Simulation summary

* NH₃-mediated Ga–N bond scission in the GaN model cluster Ga(OH)₂(H₂O)-NHGa(OH)₂(H₂O) in water, 1 M etchant, 3 more waters treated explicitly, bond from the metal to the incoming group forms first: r2SCAN-D4/SMD//B3LYP-D4 (remark: this method missed its lab check; includes the metal's uptake of water; the metal may hold too few waters; forms with a further bridge, which can be much lower, were left out) Gibbs energy of the intermediate relative to the separated reactants (with the bond whole and a new group other than water on the metal, 25 °C) -25.0 kJ/mol
* Hf-N bond breaking by aqueous HF etchant on surface-oxidized Hf nitride (surface cluster model Hf(OH)₃-NHHf(OH)₃), 1 M etchant, 3 more waters treated explicitly, bond from the metal to the incoming group forms first: ωB97M-V/SMD//B3LYP-D4 (remark: this method missed its lab check; includes the metal's uptake of water; the metal may hold too few waters; forms with a further bridge, which can be much lower, were left out) Gibbs energy of the intermediate relative to the separated reactants (with the bond whole and a new group other than water on the metal, 25 °C) -219.7 kJ/mol